According to ωB97M-V//ωB97X-D3(BJ), the gas-phase dissociation Hacac⁻ → CH3C(CH)OH + CH3CO⁻ (parent molecule: acetylacetone (enol)) (remark: not checked against measurements; more diffuse functions might bind the anion more; the ion is at best metastable; a dipole-bound anion wouldn't show in this basis) has a ΔE of dissociation at 0 K of 4.16 eV. According to r²SCAN, an O atom (bonded to 1 Ga and 3 Zn; 2.68 Å from the defect) at an O vacancy holding two H (charge 0; as two H on metals; the missing O was bonded to 2 Ga and 1 Zn; nearest metals Ga at 1.7 Å, Zn at 1.9 Å, Ga at 2.9 Å, Zn at 3.4 Å and Zn at 3.6 Å) in amorphous gallium-zinc oxide (1:5 Ga:Zn) (remark: such values missed their lab check; a learned potential made the glass; includes a lasting rearrangement of the glass) has a nuclear quadrupole coupling constant C_Q of ¹⁷O of 4.22 MHz and a quadrupolar asymmetry of 0.83. According to HSE06 on r²SCAN geometries, an In atom (neighbours O at 2.06, 2.20, 2.20, 2.22 and 2.24 Å; nearest metal Zn at 3.39 Å; 5.4 Å from the defect) at an O vacancy (charge +1; the missing O was bonded to 1 In and 3 Zn; nearest metals In at 1.9 Å, Zn at 2.2 Å, Zn at 2.5 Å, Zn at 2.5 Å and In at 3.3 Å) in amorphous In-Zn oxide (In:Zn = 1:3) (remark: not checked against measurements; a learned potential made the glass; it may ionize in a larger cell; this method's Ga and In couplings were 30 to 70% too small in two measured radicals; the isotropic part lacks core polarization; this form is never the stable one in HSE06) has an a_iso(¹¹⁵In) of 91.0 MHz, an A_min(¹¹⁵In) (hyperfine principal value of smallest magnitude) of 91.0 MHz, a ¹¹⁵In A-tensor principal value (middle by absolute value) of 91.0 MHz and a ¹¹⁵In A-tensor principal value (largest by absolute value) of 92.0 MHz. At the transition-state theory on HSE06-D3(BJ)//r²SCAN+rVV10 level, the etch step H2O2(g) → H2O (near the surface, with no covalent bond to it) + O (on the site's own Si and its neighbour Si), with the surface's Si-Si (the named bond) parted (the first reaction of H2O2 near the Si-Si dimer bond of (*O)(*Si)(*SiH)SiH; O inserted in one of its back bonds) on Si(100)-(2×1), with one H on each dimer atom (1.18 nm² cell) (remark: r2SCAN+rVV10 missed its lab check on barriers; another bond may react more easily) shows a common logarithm of the reaction frequency per free site in s⁻¹ at 25 °C, gas supplied at 1 Torr of -8.3, a common logarithm of the reaction frequency per free site in s⁻¹ at 250 °C, gas supplied at 1 Torr of -3.7, a common logarithm of the reaction frequency per free site in s⁻¹ at 600 °C, gas supplied at 1 Torr of -1.1, a log10 of the rate coefficient in s⁻¹ for crossing the activation barrier from the adsorbed state, 25 °C of -2.2, a log10 of the rate coefficient in s⁻¹ for crossing the activation barrier from the adsorbed state, 250 °C of 4.0 and a log10 of the rate coefficient in s⁻¹ for crossing the activation barrier from the adsorbed state, 600 °C of 7.3. According to one-shot HSE06 on r²SCAN+rVV10 orbitals and geometries, an unsupported (-101) nanosheet comprising 8 cationic layers of m-HfO2 (P21/c) (with 1 × (O replaced by 2 Cl) on each face per 35 Å² cell) (remark: not checked against measurements; the k-mesh can miss a band edge) has an energy from the valence band maximum to the vacuum level (average of both surfaces) of 9.08 eV, an electron affinity χ (two-surface average) of 3.82 eV and a calculated bandgap energy (counting any surface states) of 5.25 eV. According to r²SCAN, an O atom (bonded to 3 In and 1 Zn; 3.71 Å from the defect) at an O vacancy holding one H (charge -1; as H on metal; the missing O was bonded to 1 In, 1 Ga and 1 Zn; nearest metals In at 2.0 Å, Zn at 2.0 Å, Ga at 2.0 Å, Ga at 3.0 Å and Zn at 3.7 Å) in amorphous InGaZnO4 of low density (4.75 g/cm³) (remark: such values missed their lab check; a learned potential made the glass; it may ionize in a larger cell; metals trap two of the electrons, and in HSE06 such forms are almost never as stable as charge +1) has a nuclear quadrupole coupling constant C_Q of ¹⁷O of -2.49 MHz and a quadrupolar asymmetry of 0.61. At the HSE06 (partly with r²SCAN force constants) + T-matrix and Boltzmann transport level, arsenic incorporated on the nitrogen sublattice (AsN) in wurtzite GaN (neutral, 1e20 defects/cm³) (remark: the same calculation in r2SCAN missed its lab check) shows a mean phonon scattering rate at 1 THz due solely to defect-induced IFC changes of 0.032 ns⁻¹, a mean phonon scattering rate at 1.5 THz due solely to defect-induced IFC changes of 0.18 ns⁻¹, a mean phonon scattering rate at 2 THz due solely to defect-induced IFC changes of 0.67 ns⁻¹, a mean phonon scattering rate at 3 THz due solely to defect-induced IFC changes of 6.4 ns⁻¹, a mean phonon scattering rate at 4 THz due solely to defect-induced IFC changes of 67 ns⁻¹ and a mean phonon scattering rate at 6 THz due solely to defect-induced IFC changes of 50 ns⁻¹. According to HSE06 on r²SCAN geometries, the γ-line for a rigid shift of 1/6[11-2] on the (111) plane of Ge in Fd-3m, no. 227 (in the glide set, with 2×10²⁰ free electrons per cm³) (remark: not checked against measurements; the cell has little or no gap) has a γus (normal relaxation only) of 1752 mJ/m² and a generalized stacking fault energy (GSFE) at the end of the slip path, relaxed only normal to the fault plane of 68.7 mJ/m². At the ωB97M-V//ωB97X-D3(BJ) level, gaseous ScS⁻ (anion of: scandium monosulfide) shows a multiplicity of the electronic ground state of 1. At the r²SCAN+rVV10 level, wurtzite-type GaN with lutetium substituted on 8.33% of the cation sites ((0001) film at -2% biaxial strain, one quasi-random Ga44Lu4N48 cell) shows an effective coordination number (ECN) of Ga of 4.0, an average bond length of Ga of 1.933 angstrom, an effective coordination number (ECN) of Lu of 4.0, an average bond length of Lu of 2.125 angstrom, an effective coordination number (ECN) of N of 3.9 and an average bond length of N of 1.941 angstrom. According to r²SCAN, Cr on Si's site in zinc-blende SiGe in F-43m (an ordered alloy, in its lowest form at each charge) (remark: not checked against measurements) has a relaxation volume in charge state -1 with the Fermi level at the valence band maximum of 4.5 Å3, a defect relaxation volume in charge state -1 at EF = E_CBM of 7.3 Å3, a minimum dE_f/dε over defect orientations for biaxial tensile strain in the (001) plane, q = -1, EF at the VBM of -72 meV/%, a largest (most positive) strain derivative of the formation energy among defect orientations, (001) biaxial tension, charge state -1, Fermi level at the valence band maximum of -10 meV/%, a rate of change of the formation energy with uniaxial-stress tensile strain along [110], q = -1, Fermi energy at the valence band edge, lowest value over orientations of -79 meV/% and an upper limit over orientations of the formation energy vs. tensile strain slope, uniaxial stress along [110], charge -1, Fermi energy at the valence band edge of 10 meV/%. At the binary-encounter-Bethe (BEB) theory on Hartree-Fock orbitals with an ωB97M-V threshold level, gaseous BBrI2 (name: bromodiiodoborane) (remark: not checked against measurements) shows a rate coefficient for ionization by electron impact (Maxwell–Boltzmann distribution, k_BT_e = 2 eV) of 6.4e-16 m³/s, a rate coefficient for ionization by electron impact (Maxwell–Boltzmann distribution, k_BT_e = 3 eV) of 4.9e-15 m³/s, a rate coefficient for ionization by electron impact (Maxwell–Boltzmann distribution, k_BT_e = 5 eV) of 2.9e-14 m³/s and a rate coefficient for ionization by electron impact (Maxwell–Boltzmann distribution, k_BT_e = 10 eV) of 1.3e-13 m³/s. According to harmonic transition-state theory on r²SCAN+rVV10//rev-vdW-DF2, CO2_ad → CO_ad + O_ad on RhSi(011) (MnP-type, Si-terminated, axes b < a < c) (remark: the same calculation in rev-vdW-DF2 missed its lab check on barriers) has a log10 of the rate constant of the forward reaction in s⁻¹ at 200 °C of 6.2, a log10 of the rate constant of the forward reaction in s⁻¹ at 300 °C of 7.5, a log10 of the rate constant of the forward reaction in s⁻¹ at 400 °C of 8.4, a log10 of the site-normalized backward rate constant in s⁻¹ at unit coverages, 300 °C of 11.1 and a log10 of the reactive sticking coefficient at 300 °C of -1.0. According to ωB97M-V//ωB97X-D3(BJ), the gas-phase reaction HF + Si(NH2)4 → NH3 + SiF(NH2)3 (second reactant: a molecular model of an amino group; surface modeled: silicon nitride) (remark: not checked against measurements) has a ΔrH(298 K) of -93.0 kJ mol⁻¹, a molar Gibbs energy change on reaction at 100 °C and a pressure of 1 bar of -102.7 kJ mol⁻¹, a molar Gibbs energy change on reaction at 200 °C and a pressure of 1 bar of -105.0 kJ mol⁻¹, a molar Gibbs energy change on reaction at 300 °C and a pressure of 1 bar of -107.0 kJ mol⁻¹ and a molar Gibbs energy change on reaction at 400 °C and a pressure of 1 bar of -108.9 kJ mol⁻¹. At the scalar-relativistic r²SCAN level, the Ca + Ca system (two neutral atoms in free space) (lowest electronic state found, the interaction energy over the bare nuclei's repulsion) (remark: not checked against measurements) shows a screening function at an interatomic distance of 0.2 Å of 0.270, a screening function at an interatomic distance of 0.25 Å of 0.217, a screening function at an interatomic distance of 0.3 Å of 0.172, a screening function at an interatomic distance of 0.35 Å of 0.138, a screening function at an interatomic distance of 0.4 Å of 0.112 and a screening function at an interatomic distance of 0.45 Å of 0.0919. According to r²SCAN+rVV10, the reaction O-H* + Hf(NMe2)4 → O-Hf(NMe2)3* + HNMe2 (Hf(NMe2)4 = tetrakis(dimethylamido)hafnium) on hydroxylated m-ZrO2(-111) slab carrying 4.5 bridging OH per nm² (1.33 nm² cell) (remark: this method missed its lab check on barriers; includes a rearrangement of the surface) has an activation energy from the adsorbed state of 0.52 eV. At the r²SCAN level, an O atom (of a hydroxyl; neighbours Ga at 1.91 Å (which has 5 O), In at 2.16 Å (6 O); H at 0.979 Å; 0.98 Å from the defect) at interstitial H (charge +1; as a hydroxyl; nearest metals Ga at 2.4 Å, Ga at 2.7 Å, In at 2.7 Å, Zn at 2.8 Å and Ga at 2.9 Å) in amorphous In-Ga-Zn oxide (In:Ga:Zn = 2:3:1) (remark: not checked against measurements; a learned potential made the glass; without the cell's charged background, about 0.2 eV higher per unit of positive charge; with the core hole its sign may differ) shows an O 1s binding energy shift in the initial-state approximation, relative to the O mean in the pristine film of 0.59 eV and a ΔEB(O 1s, initial state) with respect to the same site in the defect-free cell of 1.32 eV. At the optB88-vdW//rev-vdW-DF2 level, cyclo[C(CHC)CHCCHCHCH]* + O* → cyclo[C(CHC)CCCHCHCH]* + OH* on Ru(0001) (remark: the same calculation in rev-vdW-DF2 missed its lab check; a much lower path may exist) shows an activation energy Ea (reference: reactants adsorbed separately) of 2.07 eV. According to HSE06 on r²SCAN geometries, an O atom (neighbours Ga at 1.81 Å (which has 4 O), Ga at 1.83 Å (4 O), In at 2.19 Å (6 O); 1.63 Å from the defect) at an O vacancy (charge +2; the missing O was bonded to 1 In and 3 Ga; nearest metals In at 2.0 Å, Ga at 2.3 Å, Ga at 2.5 Å, Ga at 2.6 Å and Ga at 2.9 Å) in amorphous indium-gallium oxide (1:1 In:Ga) (remark: such values missed their lab check; a learned potential made the glass) has a nuclear quadrupole coupling constant C_Q of ¹⁷O of 4.47 MHz and a quadrupolar asymmetry of 0.78. According to CCSD(T)//ωB97X-D3(BJ), the gas-phase ion-pair formation e⁻ + PH2(NMe2) → PH(NMe2)⁺ + H⁻ + e⁻ (remark: not checked against measurements) has a reaction threshold energy from thermochemistry at 0 K of 9.04 eV. According to r²SCAN-D4//ωB97X-D3(BJ), the gas-phase dissociative ionization e⁻ + tBuNHNH2 → (CH3)3CNNH2 + H⁺ + 2 e⁻ (parent molecule: tert-butylhydrazine) has a reaction threshold energy from thermochemistry at 0 K of 16.74 eV. According to rev-vdW-DF2, the surface reaction SiH2CH3_ads → CH3_ads + SiH2_ads at the Co/Si-terminated (110) surface of CoSi2 (remark: this method missed its lab check) has an Ea from the adsorbed reactant of 1.14 eV. According to BEEF-vdW on rescaled rev-vdW-DF2 geometries, a single I_Si defect 0.5 Å beneath the Si-terminated t-MoSi2(112) surface (I relaxes off the site) (remark: the same calculation in rev-vdW-DF2 missed its lab check on pure metals) has an E_f(I_Si) vs. HI(g) − 0.5 H2(g) and solid Si of -0.52 eV and an E_seg (vs. equivalent site 4.4 Å deep, negative when this site is preferred) of -4.56 eV. According to ωB97M-V/SMD//B3LYP-D4, the reaction of HF with the Si native oxide cluster model Si(OSiH3)3-H in water, breaking the Si–H bond (3 further explicit waters, etchant at 1 mol/L, associative path) (remark: this method missed its lab check) has a G_rel of the reactant complex (RC) at 25 °C, with the infinitely separated reactants set to zero of 33.4 kJ mol⁻¹, a ΔG‡(TS1) vs. separated reactants (Si–F formation + H transfer, 25 °C) of 60.4 kJ mol⁻¹, a free energy of the adduct intermediate relative to the isolated reactants at 25 °C of 54.2 kJ mol⁻¹, a Gibbs free energy of TS2 (Si–H cleavage and 2 H transfers) relative to the separated reactants at 25 °C of 83.3 kJ mol⁻¹ and a ΔGPC relative to isolated reactants (T = 25 °C) of -72.5 kJ mol⁻¹.